SbHCl → SbCl + H (gas phase) was studied in ωB97M-V//ωB97X-D3(BJ) (remark: not checked against measurements), where its 0 K bond dissociation energy equals 2.52 eV. the removal of NH₂ from gaseous BCl₂(NH₂) to leave BCl₂ was studied in PBE0-D3(BJ)//ωB97X-D3(BJ) (remark: not checked against measurements), where its 0 K bond dissociation energy equals 5.65 eV.